ZrTa2C3 (10-10) surface [P-3m1, trigonal], 11.0 Å film by SCAN -> density of states N(E) averaged over approximately E_F ± 0.2 eV 0.260 states/eV per atom